Computed values

[DFT (r2SCAN)] diffusion of the pair of substitutional W and a vacancy on Al sites along the Σ5 (310)[001] symmetric tilt grain boundary in CsCl-type IrAl (remark: not checked against measurements; not relaxed in its magnetic state): segregation energy from the same defect in bulk IrAl (negative if bound) = -1.50 eV